Simulation summary

When a surface O atom (bonded to Cu, and to C and Al of the adsorbate; 1.1 Å above the adsorbate-free surface's top heavy atom) beside reacted AlMe2Cl (split into CH3AlCl (on Cu and O) and CH3O (with O from the slab, with no bond to the surface)) on Cu2O(111) (clean surface) (adsorbate coverage of 0.81 per nm²) is calculated with r2SCAN+rVV10 (remark: another termination may be more stable; the surface is metastable, as it has a lower form; other products may be lower), the oxygen–copper bond length is 1.90 Å, the O–C bond length to the adsorbate is 1.44 Å and the O–Al bond length to the adsorbate is 1.79 Å.